When the reaction O-H* + Ru(EtCp)2 → O-Ru(EtCp)* + EtCpH (Ru(EtCp)2 = bis(ethylcyclopentadienyl)ruthenium) at a full inhibitor layer of butyltrihydroxysilane (bound by Si(nBu)(OH)3 → SiC4H11O3* + H*; 2.8 per nm²) on methylated a-SiO₂ representing SiOCH, with surface densities of 2.8 nm⁻² for Si-CH₃ and 1.4 nm⁻² for OH (cell footprint 1.45 nm²) is calculated with optB88-vdW//r2SCAN+rVV10 (remark: not checked against measurements; a higher saddle may lie on the way; a lower path may exist; one patch of a glass that a learned potential made; the slab may have a lower form), the ETS − E(separated reactants) is 3.05 eV, the activation energy Ea referenced to the adsorbed state is 4.14 eV and the change in transition-state energy on inhibition, inhibited minus uninhibited, most favourable site on each surface is 2.24 eV. We ran r²SCAN on an O atom (bonded to 2 Ga and 1 Zn at 1.88 to 1.93 Å) in non-crystalline In–Ga–Zn oxide with [In]:[Ga]:[Zn] = 1:3:2 (defect-free, melt-quenched sample 1) (remark: such values missed their lab check; a learned potential made the glass) and found that its ¹⁷O C_Q is 6.00 MHz and its electric field gradient asymmetry parameter is 0.35. We ran optB88-vdW//rev-vdW-DF2 on Al(N(CH3)2)2Cl adsorbed on Al/Ni-terminated NiAl(110) (remark: the same calculation in rev-vdW-DF2 missed its lab check on binding energies) and found that its harmonic-oscillator adsorption free energy at 10 Pa, 200 °C is -1.20 eV, its harmonic-oscillator adsorption free energy at 10 Pa, 300 °C is -0.88 eV and its harmonic-oscillator adsorption free energy at 10 Pa, 400 °C is -0.57 eV. We ran BEEF-vdW on rev-vdW-DF2 geometries on an ordered monolayer of the alkene C6H12 (Si-H* + R-CH=CH2 → Si-CH2CH2R*, R = butyl) on Si(111) with a full monolayer of atomic H in atop positions (surface density 3.13 molecules per nm², 2 in each cell) (remark: this kind of calculation missed its lab check; such changes were mostly too negative) and found that its coating-induced work function change Δφ from the vacuum level shift under flat-band conditions is -0.60 eV. When gaseous Co(OAc)2⁺ (triplet, cation of: bis(acetato)cobalt) is calculated with B2GP-PLYP-D3(BJ)//ωB97X-D3(BJ) (remark: an electronic state is unsure), the electronic energy of the quintet relative to the triplet is 0.71 eV. We ran r2SCAN+rVV10 on the reaction Si-O + H2O → Si-OH + H-O of one molecule with one Si-O bond in porous organosilicate glass (SiCOH) with two methyl groups to three Si (modelled as Si27C18O45H54) (at one 1.61 Å bond picked for a low transition state, with the attacked Si bonded to 4 O, and the leaving O to 2 Si at an angle of 133° to the bond) (remark: barely checked against measurements; the glass is a bond-switching model; probably about 0.2 eV too low, to judge by coupled cluster on molecules) and found that its E(TS) − E(free molecule) − E(empty glass) is 0.94 eV and its activation energy relative to the molecule's lowest-energy state next to the bond is 1.35 eV. When MoCl₅* → MoCl₄* + Cl* on Mo-precovered, Si-terminated tetragonal MoSi₂(112) (19.4 Mo/nm²) (1.24 nm² of surface per periodic cell) is calculated with harmonic transition-state theory on optB88-vdW//rev-vdW-DF2 (remark: the same calculation in rev-vdW-DF2 missed its lab check on clean surfaces' barriers; the saddle has no imaginary mode on a rigid slab; may be too fast, as any rise to the separated fragments isn't counted; further bonds break past the saddle), the log10 of the reactive sticking coefficient at 300 °C is 0.0. When RuCl(CO)* → Ru(CO)* + Cl* on the Al-terminated RuAl(100) surface is calculated with RPBE//rev-vdW-DF2 (remark: this method puts whole depositions too far uphill), the reaction energy at infinite separation of the adsorbed species is -0.30 eV.